Calculations on V on Si's site at the Si core of the basal 90° Shockley partial in SiC in P63mc (4H polytype, Burgers vector 1/3⟨1-100⟩, line along ⟨11-20⟩, glide plane (0001), core structure: glide set, with the single-period reconstruction, one defect per 12.3 Å of line) with r²SCAN (remark: this method missed its lab check in Si) yield an Eb to the dislocation (Eb > 0 attractive), EF − E_VBM = 0.51 eV of 0.84 eV and an Eb to the dislocation (Eb > 0 attractive), EF − E_VBM = 2.07 eV of 1.04 eV.